Calculated properties

Compound & Symmetry & Case & Functional & Coherence (tunnelling) conductivity normalised to total κL at 300 K (BTE, MLIP force constants) [%] & τ_4ph⁻¹/τ_tot⁻¹ for heat-carrying phonons at T = 300 K (machine-learned potential, Boltzmann equation) [%] & MFP below which phonons contribute 50% of κ_lat at 300 K (ML potential, BTE) [nm] & a-axis lattice thermal conductivity at 300 K (BTE, machine-learned potential) [W/(m K)] & b-axis lattice thermal conductivity at 300 K (machine-learned interatomic potential, phonon BTE) [W/(m K)] & Lattice thermal conductivity along the c axis at 300 K (BTE, MLIP) [W/(m K)] \\
\hline
Be1 Mg1 O4 Zn2 & I-42m, #121 & temperature: 300 & Boltzmann equation in PET-MAD, on a structure that the potential relaxed and DFT didn't & 1.00 & 5.0 & 69.6 & 29.99 & 29.99 & 23.42 \\